crystal & space group & case & theory & remark & result \\
\hline
the gas-phase dissociative electron attachment e⁻ + CH3CHF2 → CH3CF2 + H⁻ & - & parent molecule: 1,1-difluoroethane & r2SCAN-D4//ωB97X-D3(BJ) & not checked against measurements & thermochemical threshold energy at 0 K 3.34 eV \\
breithauptite (NiSb) & P63/mmc & (11-20) top surface, current along [0001], single crystal with fully diffuse surfaces & r2SCAN + a Boltzmann size-effect model & not checked against measurements; its bulk resistivity comes from a calculation that missed its lab check & thin-film resistivity at 295 K (5 nm thick) 21.6 μΩ cm; thin-film resistivity at 295 K (10 nm thick) 15.8 μΩ cm; thin-film resistivity at 295 K (20 nm thick) 12.4 μΩ cm \\
a-Si3N4 with 4.3 NH2/nm² and 4.3 NH/nm² & - & reaction Mo(CO)6 → Mo(CO)5* + CO at a full inhibitor layer of butylamine (bound by BuNH2 → C4H11N*; 1.7 per nm²), A = 1.16 nm², P = 10 Pa & transition-state theory on rev-vdW-DF2//r2SCAN+rVV10 & not checked against measurements; its edge-sharing tetrahedra may be unusually reactive; one patch of a glass that a learned potential made; the reference layer relaxed to a lower form; the slab has a lower form; with estimated vibrations & Arrhenius activation energy of the reaction from the adsorbed state (250 °C) 1.05 eV; log10 of the rate constant of the reaction from the adsorbed state in s⁻¹ (250 °C) 2.4; log10 of the reverse rate constant in s⁻¹ (250 °C) 5.5; log10 of the reaction probability per collision (250 °C) -10.6 \\
(101)-oriented anatase-phase TiO2 with HF adsorbed on its previously bare surface at an areal density of 3.4 nm⁻² & - & removal of one surface atom as H2O(g), in-plane supercell area: 1.16 nm2 & r2SCAN+rVV10 & not checked against measurements; a rebuilt layer, which a real surface needn't reach; an upper bound & removal energy (at the easiest site found, with any ligands taken from the surface) 1.16 eV \\
Langmuir–Hinshelwood step WO2Cl2* + AlH3* → AlH3Cl* + WO2Cl* on W(110) & - & - & harmonic transition-state theory on rev-vdW-DF2 & this method missed its lab check on barriers & log10 of the backward rate constant in s⁻¹ (300 °C, per site at unit coverages) -2.7 \\
amorphous In-Zn-O with In:Zn = 1:2 & - & O atom (neighbours Zn at 2.00 Å (which has 4 O), Zn at 2.00 Å (4 O), Zn at 2.05 Å (4 O), In at 2.13 Å (3 O); 4.17 Å from the defect) at an O vacancy holding one H (charge 0; as H on metal; the missing O was bonded to 3 Zn; nearest metals Zn at 1.6 Å, Zn at 1.7 Å, Zn at 2.8 Å, Zn at 3.1 Å and In at 3.2 Å) & LAK on r2SCAN geometries & a learned potential made the glass; this form is never the stable one in HSE06 & net s spin on the atom (in its PAW sphere) 0.004 electrons; net p spin on the atom (in its PAW sphere) 0.067 electrons \\
isolated neutral K–Pb atom pair & - & lowest-energy electronic solution found, classical scattering integral over the repulsive part of the pair potential, energy as E_CM & scalar-relativistic LDA & not checked against measurements & momentum-transfer cross section (at 100 eV) 4.95 Å²; momentum-transfer cross section (at 300 eV) 2.98 Å²; momentum-transfer cross section (at 1000 eV) 1.59 Å²; momentum-transfer cross section (at 3000 eV) 0.820 Å² \\
unmodified copper (100) & - & ordered monolayer of the phosphonic acid C18H39O3P (R-PO(OH)2 → RPO3H* + ½ H2, R = octadecyl), grafting density 3.94 molecules/nm², 1 per simulation cell & rev-vdW-DF2 & not checked against measurements & reaction energy per molecule (from the uncoated surface and the gas, negative if favourable) -3.06 eV; reaction energy per area (from the uncoated surface and the gas, negative if favourable) -12.1 eV/nm²; work function of the uncoated surface 4.86 eV \\
gaseous LaCl2I & - & name: dichloroiodolanthanum & binary-encounter-Bethe (BEB) theory on Hartree-Fock orbitals with an ωB97M-V threshold & not checked against measurements; Hartree-Fock's electronic state may differ from DFT's & electron-impact ionization rate coefficient (Maxwellian electrons, kT = 2 eV) 6e-16 m³/s; electron-impact ionization rate coefficient (Maxwellian electrons, kT = 3 eV) 4.8e-15 m³/s; electron-impact ionization rate coefficient (Maxwellian electrons, kT = 5 eV) 2.9e-14 m³/s; electron-impact ionization rate coefficient (Maxwellian electrons, kT = 10 eV) 1.3e-13 m³/s \\
vacuum-separated HfO2 (111) slab containing 3 cation planes and constructed from the non-centrosymmetric orthorhombic structure (space group Pca2_1) & - & c-axis polarization, per 45 Å² cell: 1 extra F⁻ on the positive side, 1 F in place of O on the negative side & r2SCAN+rVV10 & not checked against measurements & mean bond length of F bound to 2 cations (at the polarization's negative face) 2.16 Å; mean Bader charge of F bound to 2 cations (at the polarization's negative face) -0.78 e; mean bond length of O bound to 2 cations (at the polarization's negative face) 1.99 Å; mean Bader charge of O bound to 2 cations (at the polarization's negative face) -1.27 e; mean bond length of O bound to 3 cations (at the polarization's negative face) 2.14 Å; mean Bader charge of O bound to 3 cations (at the polarization's negative face) -1.33 e \\
amorphous InGaZnO4 with a low mass density of 4.75 g cm⁻³ & - & O atom (bonded to 2 Ga and 1 Zn; 2.92 Å from the defect) at an O vacancy (charge +2; the missing O was bonded to 2 In and 1 Ga; nearest metals In at 2.1 Å, In at 2.3 Å, Ga at 2.7 Å, Ga at 3.3 Å and Ga at 3.9 Å) & HSE06 on r2SCAN geometries & such values missed their lab check; a learned potential made the glass; the sign means little, as η is near 1 & quadrupole coupling C_Q of ¹⁷O -5.03 MHz \\
an extra Be atom in amorphous Al2O3 & - & mean over cells' lowest sites & r2SCAN+rVV10 on r2SCAN geometries & not checked against measurements; a learned potential made the glass; a charge between them is left out, as it didn't stay on the guest & transition level above valence band (+2/0) 3.53 eV \\